α-cristobalite SiO2(101) with a single-silanol surface concentration of 4.9 × 10¹⁴ cm⁻², reaction O-SiF3* + H2O → O-SiF2(OH)* + HF (co-reactant's ligand exchange; following O-H* + SiF4 → O-SiF3* + HF; the grafted Si is bonded to one O of the surface), 1.63 nm² supercell / transition-state theory on RPBE//r²SCAN+rVV10 (remark: r2SCAN+rVV10 missed its lab check on barriers; a higher saddle may lie on the way) / log10 of the first-order rate constant in s⁻¹ for barrier crossing from the adsorbed state at 300 °C: 2.1 / log10 of the first-order rate constant in s⁻¹ for barrier crossing from the adsorbed state at 400 °C: 3.4
germanium (100)-(2×1) surface, dimer dangling bonds each saturated by one H, reaction Ge-H* + ZrCl4 → Ge-Cl* + ZrHCl3 (ligand's swap with surface hydrogen), 1.28 nm² surface cell / transition-state theory on ωB97M-V//r²SCAN+rVV10 (remark: not checked against measurements; the products lie above the transition state) / log₁₀ of the first-order rate constant for reaction from the adsorbed state, in s⁻¹, at 300 °C: 0.6 / log₁₀ of the first-order rate constant for reaction from the adsorbed state, in s⁻¹, at 400 °C: 2.4